Compound, Symmetry, Theory, Result, experimental value
bismuth manganese chromium oxide (BiMnCr2O8), "Cmmm, orthorhombic", r2SCAN+U, volume magnetization μ_0M 0.18 T; spin polarization at the Fermi level 100 %, -
cesium lithium gadolinium iodide (Cs2LiGdI6), "Fm-3m, cubic", r2SCAN+rVV10, volume magnetization μ_0M 0.19 T, -
V-Cr compound V3Cr5, "Cmmm, orthorhombic", r²SCAN, volume magnetization μ_0M 0.22 T; spin polarization at the Fermi level -71 %, -
rubidium actinium uranium sulfide (RbAc2US6), "R3, rhombohedral", r2SCAN+rVV10, volume magnetization μ_0M 0.037 T, -
Sc2Fe3Rh, P63/mmc, r²SCAN, volume magnetization μ_0M 0.82 T; spin polarization at the Fermi level -13 %, -
manganese nickel antimonide (MnNi15Sb4), "P4/mmm, tetragonal", r²SCAN, volume magnetization μ_0M 0.32 T; spin polarization at the Fermi level 14 %, -
Ba7Te5Se, "Cmcm, orthorhombic", r2SCAN+rVV10, volume magnetization μ_0M 0.021 T; spin polarization at the Fermi level -4 %, -
Mg-Hf-Au compound Mg4HfAu5, "P4/mmm, tetragonal", r²SCAN, volume magnetization μ_0M 0.033 T; spin polarization at the Fermi level 12 %, -
UIrPt4, F-43m, r²SCAN, volume magnetization μ_0M 0.026 T; spin polarization at the Fermi level 47 %, -
CoPt3, P63/mmc, r²SCAN, volume magnetization μ_0M 0.65 T; spin polarization at the Fermi level -27 %, CoPt3 (Pm-3m): saturation magnetisation 0.377 T
iron protactinium technetium oxide (FePaTcO6), "P-31c, trigonal", r2SCAN+U, volume magnetization μ_0M 0.22 T, -
silver manganese oxide (Ag3MnO4), "C2/c, monoclinic", r2SCAN+U, volume magnetization μ_0M 0.20 T, -
Co-Ni-Cu compound Co2Ni3Cu, "P4/mmm, tetragonal", r²SCAN, volume magnetization μ_0M 1.02 T; spin polarization at the Fermi level -60 %, -
Cs2U(BO3)2, "R-3m, rhombohedral", r2SCAN+U, volume magnetization μ_0M 0.13 T, -
Ti6FeSn2, P-62m, r²SCAN, volume magnetization μ_0M 0.020 T; spin polarization at the Fermi level -2 %, -
Sc-Zr-Rh compound ScZr2Rh2, "Cmcm, orthorhombic", r²SCAN, volume magnetization μ_0M 0.038 T; spin polarization at the Fermi level -6 %, -
monazite-type lanthanum chromate(V), -, r2SCAN+U, volume magnetization μ_0M 0.14 T, -
lithium lead ruthenium oxide (LiPbRu2O8), "C2/m, monoclinic", r²SCAN, volume magnetization μ_0M 0.19 T; spin polarization at the Fermi level 100 %, -
C14H16CuF6N8O6S2, "P-1, triclinic", r2SCAN+rVV10, volume magnetization μ_0M 0.021 T, -
Nb-Mn-Ni compound NbMnNi2, "P4/mmm, tetragonal", r²SCAN, volume magnetization μ_0M 0.43 T; spin polarization at the Fermi level -89 %, -
Ca-Sc-Bi compound CaScBi, "I4/mmm, tetragonal", r2SCAN+rVV10, volume magnetization μ_0M 0.11 T; spin polarization at the Fermi level 54 %, -
strontium titanium germanide (SrTiGe3), "P63/mmc, hexagonal", r²SCAN, volume magnetization μ_0M 0.009 T; spin polarization at the Fermi level -15 %, -
spinel Ni2CoO4, "Fd-3m, cubic", r2SCAN+U, volume magnetization μ_0M 0.17 T; spin polarization at the Fermi level -100 %, -
Tl2Cu2USe4, C2/m, r2SCAN+rVV10, volume magnetization μ_0M 0.11 T, -